Q: What does PET-MAD-S 1.6+D3(BJ) (machine-learned potential) give for Ca2ClFAt2 (space group P-4m2) (remark: doubtful: the cell and its end members may not have kept one structure)?
A: The energy of mixing from CaFAt and CaClAt in the P4/nmm structure is 104.2 meV/atom.